Simulation summary

## elementary step Ru(CH₂CHCHCH₂)(CO)₃* → Ru(CO)₃* + CH₂CHCHCH₂* on Ru(0001) at an H precoverage of 10.1 nm⁻², A = 1.59 nm²
rev-vdW-DF2 results
remark: this method missed its lab check on clean surfaces' barriers; a ligand is bound by another atom than usual; the barrier may be too high, as the path starts above the reactants' lowest state; the search may have missed a lower arrangement of the layer; no saddle was found on the path
E_max(proposed path) − E(adsorbed reactant): 0.86 eV

## dissociation of adsorbed cyclo[CH(SiI₂)CHCHCHCH] into cyclo[CH(SiI)CHCHCHCH]* and I* on Co/Si-terminated CoSi₂(110)
optB88-vdW//rev-vdW-DF2 results
remark: the same calculation in rev-vdW-DF2 missed its lab check; no saddle, as the path falls straight to the products; the top lies below the separated reactants or products
E_max(proposed path) − E(adsorbed reactant): -0.09 eV

## the reaction Cu(iPr-amd)* → Cu* + iPr-amd* on Al-terminated θ-CuAl2(001) precovered with 16.4 H per nm², 1.83 nm² cell, iPr-amd: N,N'-diisopropylacetamidinate
r2SCAN+rVV10//rev-vdW-DF2 results
remark: the same calculation in rev-vdW-DF2 missed its lab check on clean surfaces' barriers; the surface itself rearranges; the layer rearranges into a higher form than its reference, and a lower one may exist; may include a further rebuilding of the surface; the barrier may be far too high, as the top wasn't joined to the reactant; no saddle, as the path falls straight to the products
E_max(proposed path) − E(adsorbed reactant): 0.97 eV

## reaction AlH2(Cp)* → AlH2* + (Cp)* on Al-terminated NiAl(100)
r2SCAN+rVV10//rev-vdW-DF2 results
remark: the same calculation in rev-vdW-DF2 missed its lab check; an adsorbate's ring lies on the surface, and has nearly left its metal; the barrier may be far too high, as the top wasn't joined to the reactant; no saddle, as the path falls straight to the products
E_max(proposed path) − E(adsorbed reactant): 0.48 eV